{"compound": "Sn-doped tetragonal HfO2 (P42/nmc) with 3.12% of the cation sites substituted", "system": "zero external stress, random alloy modelled by one Hf31SnO64 SQS", "method": "HSE06 on r2SCAN+rVV10 geometries", "remark": "not checked against measurements", "E_HOMO − E_HOMO(polar Pca2_1 phase), anion-aligned [eV]": -0.15, "E_CBM − E_CBM(polar Pca21 phase), aligned at the anions [eV]": 0.20}
{"compound": "antipolar orthorhombic (Pbca) HfO2 with Sn on 25% of the cation sites", "system": "stress-free, one quasi-random Hf24Sn8O64 cell", "method": "HSE06 on r2SCAN+rVV10 geometries", "remark": "not checked against measurements", "E_HOMO − E_HOMO(polar Pca2_1 phase), anion-aligned [eV]": -0.08, "E_CBM − E_CBM(polar Pca21 phase), aligned at the anions [eV]": -0.08}